Computed values

crystal  symmetry  case  theory  result
GaAl3P2Bi2  R3m, rhombohedral  under biaxial strain of -1.5% in the (0001) plane  PBEsol  strain energy 3.673 meV per atom; average in-plane normal stress (+ tensile, − compressive) -1.620 GPa
rock-salt gallium(III) nitride  Fm-3m, cubic  under biaxial strain of -3% in the (111) plane  GFN1-xTB (tight binding)  strain energy 14.98 meV per atom; average in-plane normal stress (+ tensile, − compressive) -7.639 GPa
β-cristobalite silicon dioxide  I-42d, tetragonal  +1.6% (001) biaxial strain, out-of-plane dimension fixed  r2SCAN  strain energy 0.725 meV per atom; average in-plane normal stress (+ tensile, − compressive) 0.745 GPa
Be2Mg2Se3Te  R3m, rhombohedral  +2% strain along the [1-100] axis, no transverse cell relaxation  MACE-MPA-0 (machine-learned potential)  strain energy 2.152 meV per atom; axial stress under uniaxial loading (tensile positive) 1.445 GPa